The Mössbauer signal from 193Ir nuclei in MoCo2Ir [Cmcm, orthorhombic] was studied in r²SCAN, where its QS(Ir) equals -0.57 mm/s, its Ir-site Vzz equals -3.73 ×10²¹ V/m² and its iridium electric field gradient (EFG) asymmetry parameter equals 0.02.
Within r²SCAN, a neutral V_Ti center in CaTiN2 [Pmmn, orthorhombic] (under titanium-rich conditions) is found to have a defect formation enthalpy ΔHf of 8.68 eV.
Within HSE06 with spin–orbit coupling, the junction between In0.4375Al0.5625As0.0625P0.9375 and GaAs, pseudomorphic on GaAs(110) is found to have an electron barrier from In0.4375Al0.5625As0.0625P0.9375 into GaAs of -0.160 eV.
Ba2Mg2Sb3 [C2/m, monoclinic] was studied in r2SCAN with spin–orbit coupling (remark: The undoped crystal's own electrons and holes change the coefficient by 10 μV/K or more up to 10¹⁸ per cm³ at 600 K and up to 10¹⁹ at 900 K, and the second set's often at heavier doping and lower temperature too. Those values hang on the gap, and on giving electrons and holes the same relaxation time. r2SCAN usually makes a gap too narrow. HSE06 gives these bands a gap of 0.68 eV), where its S_undoped(300 K) equals -11 uV/K.
Within r²SCAN, Ti2FePt [P4/mmm] (remark: With all its spins parallel, the crystal lies 6.3 meV per spin above this order in r2SCAN, which is far less than in the model. So its spins don't follow the model, and none of these values can be relied on) is found to have a maximum spin wave speed c_max of 39 km s⁻¹.
BaScV2O8 [P-3m1, trigonal] was studied in r²SCAN, where its spin-wave exchange stiffness D equals 617 meV Å² and its exchange stiffness parameter equals 1.2 pJ/m.
P-type conduction in Ta2NiSe7 [C2/m, monoclinic] was studied in HSE06 with spin–orbit coupling, where its thermopower at 900 K for a doping level of 1e+18 cm⁻³ equals -1 uV/K and its thermopower at 900 K for a doping level of 1e+19 cm⁻³ equals 0 uV/K.
Zr4IrGa [I422, tetragonal] was studied in r²SCAN, where its Ir-site Vzz equals -4.12 ×10²¹ V/m² and its iridium electric field gradient (EFG) asymmetry parameter equals 0.00.